Simulation summary

At the r²SCAN level, W7Al in P4/mmm shows a cell volume per atom of 15.8 Å³ per atom.
At the r²SCAN level, Y2ZnS4 in Fd-3m shows a cell volume per atom of 23.6 Å³ per atom.
According to r²SCAN, K₂UTcO₆ in P4/mmm has a cell volume per atom of 13.9 Å³ per atom.
At the r²SCAN level, RbCuCl₂ in Pa-3 shows a cell volume per atom of 32.7 Å³ per atom.